Gd<sub>11</sub>ScAl<sub>20</sub>O<sub>48</sub> in F222, no. 22, (001) slab by DFT (r2SCAN) (remark: may be polar) → surface energy 2.1 J m-2
Ag8Sn3WTe4S8 in Cm, (001) surface by r2SCAN+rVV10 → surface energy 0.4 J m-2
Li<sub>2</sub>BaTe<sub>2</sub> in P-3m1, no. 164, (01-12) slab by DFT (r2SCAN) → surface energy 0.3 J m-2
orthorhombic silver indium disulfide, (110) slab by r2SCAN+rVV10 (remark: may be polar) → surface energy 0.6 J m-2
orthorhombic strontium tin oxide in Pnma, no. 62, (100) slab by r2SCAN+rVV10 → surface energy 1.6 J m-2
Ti4VSi3 in I4/mcm, (110) surface by DFT (r2SCAN) → surface energy 2.4 J m-2
beta-elemental tantalum in P4<sub>2</sub>/mnm, no. 136, (111) slab by DFT-PBEsol → surface energy 2.9 J m-2 [expt.: Ta (bcc, Im-3m): mean surface energy 2.8 J/m²]
RuGa3 in P42/mnm, (100) surface by DFT (r2SCAN) (remark: may be polar) → surface energy 1.6 J m-2
SrMg<sub>5</sub>Al<sub>2</sub> in Immm, no. 71, (001) slab by DFT (r2SCAN) → surface energy 0.8 J m-2
Pb<sub>18</sub>PdTiO<sub>22</sub> in I4, no. 79, (100) slab by r2SCAN+rVV10 → surface energy 0.7 J m-2
Nb<sub>4</sub>Ge<sub>2</sub>C in Fd-3m, no. 227, (210) slab by DFT (r2SCAN) → surface energy 2.2 J m-2
Cu<sub>3</sub>Ir<sub>4</sub>O<sub>12</sub> in Im-3, no. 204, (301) slab by DFT (r2SCAN) → surface energy 1.3 J m-2